Q: What does BEEF-vdW give for monoclinic Hf2ZrV2Se10 in No. 12?
A: The net spin moment is 0.2 μ_B/atom.